First-principles data

At the r2SCAN shifted to the HSE06 gap level, Ba3 Ir1 Mg1 O9 Ru1 (P-3m1) shows a refractive index at 589 nm (E ⊥ c) of 1.34 and an index of refraction for c-polarized light (589 nm) of 2.22.
At the r2SCAN+rVV10 shifted to the HSE06 gap level, Br1 Ca1 Cl2 Rb1 (P4/mmm) shows a refractive index at 589 nm (E ⊥ c) of 1.67 and an index of refraction for c-polarized light (589 nm) of 1.68.
According to r2SCAN+rVV10 shifted to the HSE06 gap, Cl5 Cs1 Ge2 (I4/mcm) has a refractive index at 589 nm (E ⊥ c) of 2.05 and an index of refraction for c-polarized light (589 nm) of 1.97.
At the r2SCAN shifted to the HSE06 gap level, Cm2O2S (P-3m1) shows a refractive index at 589 nm (E ⊥ c) of 2.38 and an index of refraction for c-polarized light (589 nm) of 2.39.